Within r²SCAN ΔSCF on r²SCAN+rVV10 geometries, an O atom (in CH3O; bonded to C, and to Si of the surface; accepting an H bond from O) of reacted Hf(OMe)4 (split into C3H9HfO3 (on O and Si) and CH3O (on Si)) on dehydrated a-SiO₂ (strained, exposed Si sites, 1.4 free OH nm⁻²) (coverage 0.69 per nm²) (remark: its lab check passed, but had no case like this; one small patch, and a learned potential made the glass; the surface is metastable, as it has a lower form; other products may be lower) is found to have a core-level O 1s binding energy (from the vacuum level of the adsorbate-free surface, calibrated to one measured line) of 537.99 eV, a core-level O 1s binding-energy shift (relative to the substrate's own line) of -0.18 eV, an initial-state part of the O 1s shift (relative to the substrate's own line) of -0.24 eV and a final-state (screening) part of the O 1s shift (relative to the substrate's own line) of 0.06 eV.